When an H atom (neighbours In at 1.97 Å (which has 5 O), In at 2.00 Å (5 O); nearest O at 2.77 and 2.78 Å) at an O vacancy holding one H (charge +1; as H on metal; the missing O was bonded to 3 In; nearest metals In at 2.2 Å, In at 2.5 Å, In at 2.6 Å, In at 2.8 Å and Ga at 3.0 Å) in amorphous ternary oxide containing indium and gallium in a mole ratio of 3 to 1 is calculated with HSE06 on r2SCAN geometries (remark: such values missed their lab check, which had only other elements; a learned potential made the glass), the C_Q(²H) is 0.038 MHz and the electric-field-gradient (EFG) asymmetry η is 0.39.

We ran HSE06 on r2SCAN geometries on an H atom (neighbours Ga at 1.65 Å (which has 3 O), In at 2.03 Å (4 O); nearest O at 2.67 and 2.71 Å) at an O vacancy holding two H (charge 0; as two H on metals; the missing O was bonded to 2 In and 1 Ga; nearest metals Ga at 1.9 Å, In at 2.0 Å, In at 2.1 Å, In at 3.4 Å and In at 3.8 Å) in amorphous ternary oxide containing indium and gallium in a mole ratio of 2 to 1 (remark: such values missed their lab check, which had only other elements; a learned potential made the glass; the structure isn't a minimum in HSE06; includes a lasting rearrangement of the glass) and found that its C_Q(²H) is 0.067 MHz and its electric-field-gradient (EFG) asymmetry η is 0.21.

When an H atom (neighbours Ga at 1.55 Å (which has 3 O), Zn at 2.06 Å (4 O); nearest O at 2.30 and 2.46 Å) at interstitial H (charge -1; as H on metal; nearest metals Ga at 1.5 Å, Zn at 2.1 Å, Ga at 2.5 Å, Ga at 2.8 Å and Ga at 2.9 Å) in amorphous Ga-Zn oxide (Ga:Zn = 5:1) is calculated with DFT (r2SCAN) (remark: such values missed their lab check, which had only other elements; a learned potential made the glass; usually not the lowest form at this charge), the C_Q(²H) is 0.087 MHz and the electric-field-gradient (EFG) asymmetry η is 0.07.

We ran DFT (r2SCAN) on an H atom (of a hydroxyl; nearest O at 0.997 and 1.76 Å; its O has Ga at 1.93 Å (which has 4 O), Ga at 2.03 Å (5 O), In at 2.46 Å (6 O)) at interstitial H (charge +1; as a hydroxyl; nearest metals Ga at 2.5 Å, In at 2.6 Å, Ga at 2.6 Å, Ga at 2.7 Å and In at 2.8 Å) in amorphous ternary oxide containing indium and gallium in a mole ratio of 1 to 5 (remark: such values missed their lab check, which had only other elements; a learned potential made the glass) and found that its C_Q(²H) is 0.200 MHz and its electric-field-gradient (EFG) asymmetry η is 0.10.